At the r²SCAN level, amorphous Fe-B-Co (34 at.% B and 25 at.% Co, balance Fe) (remark: a learned potential made the glass) shows a mass density (ρ) of 7.386 g/cc, an average number of nearest neighbors per atom of 11.8, a mean nearest-neighbour bond distance of 2.360 Å and a per-atom formation energy of -0.0440 eV/atom.

At the a learned potential level, amorphous Si-Ta-O (cation ratio Si:Ta = 81:19) shows a mass density (ρ) of 3.121 g/cc, a number density n of 64.22 atoms/nm³ and a mean coordination of the cations of 4.206.

According to r2SCAN+rVV10, amorphous La-Si-Al-O (cation ratio La:Si:Al = 52:30:18) (remark: a learned potential made the glass) has a mass density (ρ) of 4.803 g/cc, a Young modulus of 78.5 GPa, an average cation coordination of 5.70, a mean nearest-neighbour bond distance of 2.236 Å and a per-atom formation energy of -3.47 eV/atom.

At the r2SCAN+rVV10 level, amorphous Te-Ge-Sb (22 at.% Ge and 16 at.% Sb, balance Te) (remark: a learned potential made the glass) shows a mass density (ρ) of 5.655 g/cc, a Young modulus of 22.4 GPa, an average number of nearest neighbors per atom of 2.74, a mean nearest-neighbour bond distance of 2.798 Å and a per-atom formation energy of 0.0351 eV/atom.

According to r2SCAN+rVV10, amorphous Sn69Ga15Si11Ge5 oxide (remark: a learned potential made the glass) has a mass density (ρ) of 5.880 g/cc, a Young modulus of 121 GPa, an average cation coordination of 5.45, a mean nearest-neighbour bond distance of 2.000 Å and a per-atom formation energy of -1.88 eV/atom.

At the r2SCAN+rVV10 level, amorphous Zn-Sn-Si-Hf-O (cation ratio Zn:Sn:Si:Hf = 60:23:12:5) (remark: a learned potential made the glass) shows a mass density (ρ) of 5.662 g/cc, a Young modulus of 105 GPa, an average cation coordination of 4.74, a mean nearest-neighbour bond distance of 1.984 Å and a per-atom formation energy of -1.96 eV/atom.

According to r2SCAN+rVV10, amorphous As19Se40Te36S5 (remark: a learned potential made the glass) has a mass density (ρ) of 4.889 g/cc, a Young modulus of 16.8 GPa, an average number of nearest neighbors per atom of 2.26, a mean nearest-neighbour bond distance of 2.543 Å and a per-atom formation energy of 0.0463 eV/atom.

At the r²SCAN level, amorphous Fe-Co-B (36 at.% Co and 24 at.% B, balance Fe) (remark: a learned potential made the glass) shows a mass density (ρ) of 7.706 g/cc, an average number of nearest neighbors per atom of 12.0, a mean nearest-neighbour bond distance of 2.415 Å and a per-atom formation energy of -0.00247 eV/atom.

According to r2SCAN+rVV10, amorphous In-Ga-Zn-Ge-O (cation ratio In:Ga:Zn:Ge = 61:17:14:8) (remark: a learned potential made the glass) has a mass density (ρ) of 6.269 g/cc, a Young modulus of 102 GPa, an average cation coordination of 5.15, a mean nearest-neighbour bond distance of 2.070 Å and a per-atom formation energy of -1.79 eV/atom.

According to r2SCAN+rVV10, amorphous Si51Ba35B14 oxide (remark: a learned potential made the glass) has a mass density (ρ) of 3.701 g/cc, a Young modulus of 49.6 GPa, an average cation coordination of 5.12, a mean nearest-neighbour bond distance of 2.218 Å and a per-atom formation energy of -3.07 eV/atom.

At the r2SCAN+rVV10 level, amorphous As13Te87 (remark: a learned potential made the glass) shows a mass density (ρ) of 5.670 g/cc, a Young modulus of 19.1 GPa, an average number of nearest neighbors per atom of 2.40, a mean nearest-neighbour bond distance of 2.798 Å and a per-atom formation energy of 0.127 eV/atom.

According to r2SCAN+rVV10, amorphous Se-As-Ge-S (24 at.% As, 5 at.% Ge and 5 at.% S, balance Se) (remark: a learned potential made the glass) has a mass density (ρ) of 4.232 g/cc, a Young modulus of 14.1 GPa, an average number of nearest neighbors per atom of 2.34, a mean nearest-neighbour bond distance of 2.393 Å and a per-atom formation energy of -0.0386 eV/atom.